Formula	System	Theory	Remark	E_B(S 2p3/2) + Φ(adsorbate-free surface) − E_B(S 2p3/2 of S bonded to 2 O in gas-phase SO2) [eV]
bare Ir(111) slab	S atom (bonded to 2 O, and to 2 Ir of the surface) of intact adsorbed SO2, adsorption density 0.98 nm⁻²	RPBE ΔSCF on r²SCAN+rVV10 geometries	not checked against measurements	-3.98